With r²SCAN ΔSCF, we obtain for P substituting for Si paired with P substituting for Si in β-Si₃N₄ (#176) (charge 0, atom: P with 4 N at 1.54 to 1.70 Å, part of the defect) (remark: such values missed their lab check, which had only other elements) a core-level P 2p binding-energy shift (relative to P on Si's site at charge +1) of -1.48 eV, an initial-state part of the P 2p shift (relative to P on Si's site at charge +1) of -1.52 eV and a final-state (screening) part of the P 2p shift (relative to P on Si's site at charge +1) of 0.04 eV.
With r²SCAN ΔSCF, we obtain for an indium–phosphorus divacancy in ZB InP (charge -2, atom: P with 3 In at 2.52 to 2.53 Å, 2.2 Å from the defect) (remark: such values missed their lab check, which had only other elements; one k-point can split like atoms by about 0.3 eV) a core-level P 2p binding-energy shift (relative to the perfect crystal) of -1.08 eV, an initial-state part of the P 2p shift (relative to the perfect crystal) of -1.06 eV and a final-state (screening) part of the P 2p shift (relative to the perfect crystal) of -0.02 eV.
With HSE06 ΔSCF on r²SCAN geometries, we obtain for Ge substituting for Ga paired with P substituting for N in hexagonal GaN (charge +1, atom: P with 1 Ge at 2.18 Å and 3 Ga at 2.22 to 2.23 Å, part of the defect) (remark: such values missed their lab check, which had only other elements) a core-level P 2p binding-energy shift (relative to P on Ga's site at charge +2) of -5.37 eV.